| crystal | space group | case | functional | remark | result |
|---|---|---|---|---|---|
| RhPd3Zn4 | P4/mmm | - | hybrid DFT (HSE06) | - | volume 13.9 Å³ per atom |
| Ag5Sn | #155 | under biaxial strain of +3.6% in the (10-10) plane | hybrid DFT (HSE06) | without LO-TO splitting | highest zone-center phonon 134 cm⁻¹ |
| K2PdH6 | Fm-3m | - | DFT-PBEsol | - | volume 14.6 Å³ per atom |
| As2NiPdZn2 | #115 | under uniaxial strain of +0.75% in the [100] direction | DFT (r2SCAN) | - | lattice constant c 5.996 Å; density 7.663 g/cm³; mean distance to the nearest neighbour 2.449 Å; shortest distance from Ni to its first shell of neighbours 2.410 Å; longest distance from Ni to its first shell of neighbours 2.448 Å |
| Hf2Mg3 | #166 | - | hybrid DFT (HSE06) | - | density of states within about 0.2 eV of the Fermi level 0.364 states/eV per atom |
| AlGa3In2P6 | #1 | - | GFN1-xTB (tight binding) | - | volume 23.2 Å³ per atom |
| Au2CuFrSe2 | #12 | under uniaxial strain of -1% in the [010] direction | hybrid DFT (HSE06) | - | theoretical smallest direct gap 2.438 eV |
| GaNiTa | #216 | - | hybrid DFT (HSE06) | - | theoretical smallest direct gap 0.458 eV |